Computed values

According to r²SCAN+SOC, the (100) surface plane of LaRuIrP2 (P4/nmm) (6.3-Å-thick slab) has a calculated electronic band gap of 0.00 eV.

At the r2SCAN level, the (110) surface plane of Pd5AgZn4 (P4/mmm) (8.2-Å-thick slab) shows a calculated electronic band gap of 0.00 eV.

At the HISS level, the (110) surface plane of Al2PAs (I-42d) (5.9-Å-thick slab) shows a calculated electronic band gap of 1.23 eV.

According to vdW-DF-C09, Cu2ZrS3 (C2/m) has a calculated electronic band gap of 0.55 eV.

At the PBEsol level, Ag7Al3 (Pmm2) shows a calculated electronic band gap of 0.00 eV.

At the BEEF-vdW level, a (010) film of W2Ga2Al7 (about 12 Å thick (on the ordered crystal's own axes), with Cd for the outermost Ga) shows a calculated electronic band gap of 0.00 eV.

According to PBEsol+SOC, V6AlSn (Pm-3) has a calculated electronic band gap of 0.00 eV.

At the HSE06 level, InGa3As4 (Amm2) shows a calculated electronic band gap of 0.86 eV. Experimentally, In0.25Ga0.75As (alloy, F-43m) has a band gap of 1.18 eV (film, strained on GaAs, optical measurement).

According to PBEsol, InAg6Ga (P4/mmm) has a calculated electronic band gap of 0.00 eV.

At the HSE06 level, the (100) surface plane of PdAg5 (Cmmm) (8.1-Å-thick slab) shows a calculated electronic band gap of 0.00 eV.

At the HSE12 level, the (0001) surface plane of VRh3 (P6_3/mmc) (10.7-Å-thick slab) shows a calculated electronic band gap of 0.00 eV.

At the HSE06 level, the (110) surface plane of Tl3In2I5 (C2/m) (9.2-Å-thick slab) shows a calculated electronic band gap of 2.81 eV.

According to HSE12s, BaMgZn2Ga2 (P-3m1) has a calculated electronic band gap of 0.00 eV.

According to HSE12, Mn3Fe2Co (Cmm2) has a calculated electronic band gap of 0.00 eV.

At the HSE06+D3(BJ) level, CuAg3N4C4O4 (P-1) shows a calculated electronic band gap of 3.33 eV.

At the HSE12s level, the (101) surface of Co2CuAl3 (P4/mmm) (5.4 Å film) shows a calculated electronic band gap of 0.00 eV.

At the r²SCAN+D3(BJ) level, Ta2CrS5Se (Cm) shows a calculated electronic band gap of 0.00 eV.

According to LDA, RhMnSe4 (P-1) has a calculated electronic band gap of 0.00 eV.

At the r2SCAN level, Zr4VMo5Ir2 (Amm2) shows a calculated electronic band gap of 0.00 eV.

According to PBEsol, the (101) surface plane of Mo2Ni (I4/mcm) (3.7-Å-thick slab) has a calculated electronic band gap of 0.00 eV.

At the HSE06 level, V5Tl (Cmmm) shows a calculated electronic band gap of 0.00 eV.

According to HSE06, CsRbV2N4 (F-43m) has a calculated electronic band gap of 1.27 eV.

At the HSE06 level, Ba4SrAu5 (P4/mmm) shows a calculated electronic band gap of 0.00 eV.

At the HSE06 level, BaSrO2 (Cmmm) shows a calculated electronic band gap of 3.17 eV.

According to HSE06, a (100) slab of Pd2Zn5 (about 13 Å thick, with magnesium in place of the outermost zinc) has a calculated electronic band gap of 0.00 eV.

According to r²SCAN+D3(BJ)-ATM, the (010) surface plane of Rh5Cu (C2/m) (5.6-Å-thick slab) has a calculated electronic band gap of 0.00 eV.

At the mTASK level, CsI2F (P4/mmm) shows a calculated electronic band gap of 2.54 eV.

At the HISS level, the (100) surface plane of KLiCu2Cl4 (I222) (12.7-Å-thick slab) shows a calculated electronic band gap of 4.75 eV.

At the mBEEF level, HgZn4S4Se (Imm2) shows a calculated electronic band gap of 1.71 eV.

According to HSE06, the (010) surface of Pt6AuCu5 (Immm) (10.9 Å film) has a calculated electronic band gap of 0.00 eV.

According to HSE06, a (010) slab of Hf2TiIrO8 (thickness ≈ 10 Å, indexed as {110} in the underlying tetragonal cell, Se substituted for the outermost O) has a calculated electronic band gap of 0.00 eV.

According to r²SCAN+rVV10, MoCoNi2 (Cmcm) has a calculated electronic band gap of 0.00 eV.